Calculated properties

Q: What does r2SCAN give for the (10-10) surface of YHg2 (P6/mmm) (ending in Hg over Y)?
A: The change in distance of the outermost Hg atoms from the slab midplane on relaxation is 0.90 Å.

Task: estimate the r2SCAN+U result for the (111) surface of Y2MgMnO6 (C2/m) (ending in O over O and O).
Answer: change in distance of the outermost O atoms from the slab midplane on relaxation -0.22 Å

Q: What does r2SCAN give for the (010) surface of MnFeAl2 (Pmmm) (ending in half a plane of Al over MnFe)?
A: The change in distance of the outermost Al atoms from the slab midplane on relaxation is -0.12 Å.

Q: What does r2SCAN give for Mn5Si3-type Zr5Si3(10-11) (a half layer of Zr termination above Si)?
A: The change in distance of the outermost Zr atoms from the slab midplane on relaxation is -0.26 Å.

Task: estimate the r2SCAN result for α-cristobalite SiO2(0 0 1) (P41212) (O termination above Si).
Answer: change in distance of the outermost O atoms from the slab midplane on relaxation -0.61 Å

Task: estimate the r2SCAN+rVV10 result for the (10-11) surface of Ca3Mg2Cu2Sb4 (P-3m1) (ending in Cu over Sb, Ca, Mg and Sb).
Answer: change in distance of the outermost Cu atoms from the slab midplane on relaxation -0.55 Å

Q: What does r2SCAN give for the (010) surface of SrGa2S4 (Cccm) (ending in half a plane of Sr over S)?
A: The change in distance of the outermost Sr atoms from the slab midplane on relaxation is -0.57 Å.

Q: What does r2SCAN give for the (110) surface of Sr2MgWO6 (Fm-3m) (ending in 2 O over Sr2MgWO2)?
A: The change in distance of the outermost O atoms from the slab midplane on relaxation is -0.09 Å.

Task: estimate the r2SCAN result for the (001) surface of CoAs2 (Pnnm) (ending in CoAs2 over CoAs2).
Answer: change in distance of the outermost Co atoms from the slab midplane on relaxation -0.26 Å and change in distance of the outermost As atoms from the slab midplane on relaxation -0.06 Å

Task: estimate the r2SCAN result for monoclinic Ti6N5(1 0 -1) (C2/m) (Ti termination above Ti4N5).
Answer: change in distance of the outermost Ti atoms from the slab midplane on relaxation -0.18 Å

Task: estimate the r2SCAN result for tetragonal Fe4MnB2P(0 0 1) (I4/mcm) (a half layer of P termination above 2 Fe).
Answer: change in distance of the outermost P atoms from the slab midplane on relaxation -0.09 Å

Q: What does r2SCAN give for cubic SnCrRu2(1 0 0) (Fm-3m) (a half layer of Ru termination above CrSn)?
A: The change in distance of the outermost Ru atoms from the slab midplane on relaxation is -0.26 Å.

Q: What does r2SCAN+U give for hexagonal elpasolite CrNaCs2F6(01-12) (Cs termination above F)?
A: The change in distance of the outermost Cs atoms from the slab midplane on relaxation is -0.24 Å.

Q: What does r2SCAN give for monoclinic BaN3Cl(0 1 0) (P21/m) (BaN3Cl termination above BaN3Cl)?
A: The change in distance of the outermost Ba atoms from the slab midplane on relaxation is -0.20 Å, the change in distance of the outermost N atoms from the slab midplane on relaxation is -0.11 Å and the change in distance of the outermost Cl atoms from the slab midplane on relaxation is 0.22 Å.

Task: estimate the r2SCAN result for hexagonal TiGe2(11-21) (P6222) (TiGe2 termination above TiGe2 and TiGe2).
Answer: change in distance of the outermost Ti atoms from the slab midplane on relaxation -0.21 Å

Task: estimate the r2SCAN result for the (100) surface of Y3Cu3Sb4 (I-43d) (ending in half a plane of Y2Cu2 over 2 Sb).
Answer: change in distance of the outermost Y atoms from the slab midplane on relaxation -0.32 Å and change in distance of the outermost Cu atoms from the slab midplane on relaxation -0.36 Å

Q: What does r2SCAN give for Ruddlesden–Popper Co3La4O10(1 0 0) (P21/c) (O termination above La)?
A: The change in distance of the outermost O atoms from the slab midplane on relaxation is -0.08 Å.

Q: What does r2SCAN give for the (101) surface of CaCu2O4 (I41/a) (ending in half a plane of Cu over Ca)?
A: The change in distance of the outermost Cu atoms from the slab midplane on relaxation is -0.33 Å.

Q: What does r2SCAN give for the (100) surface of Rh4In3Ga (P4/mmm) (ending in half a plane of Rh over In3Ga)?
A: The change in distance of the outermost Rh atoms from the slab midplane on relaxation is -0.32 Å.

Q: What does r2SCAN give for monoclinic CoP2(0 1 0) (P21/c) (P termination above Co)?
A: The change in distance of the outermost P atoms from the slab midplane on relaxation is -0.01 Å.

Task: estimate the r2SCAN result for the (14-50) surface of La3YO6 (R-3) (ending in O over LaO).
Answer: change in distance of the outermost O atoms from the slab midplane on relaxation -0.24 Å

Task: estimate the r2SCAN result for monoclinic Al9Co2(0 1 0) (P21/c) (Al termination above Al).
Answer: change in distance of the outermost Al atoms from the slab midplane on relaxation -0.66 Å

Task: estimate the r2SCAN+rVV10 result for the (001) surface of NdScSb (I4/mmm) (ending in Nd over Sb).
Answer: change in distance of the outermost Nd atoms from the slab midplane on relaxation -0.15 Å

Q: What does r2SCAN give for cubic CdO(1 1 0) (F-43m) (CdO termination above CdO)?
A: The change in distance of the outermost Cd atoms from the slab midplane on relaxation is -0.23 Å and the change in distance of the outermost O atoms from the slab midplane on relaxation is 0.01 Å.